an O vacancy holding one H in amorphous Sn-Zn oxide (Sn:Zn = 1:1), charge 0, with H bonded to Zn at 1.80 Å, Sn at 1.84 Å, and 2.36 Å from the nearest O by r²SCAN (remark: a learned potential made the glass) => QB(H) -0.40 e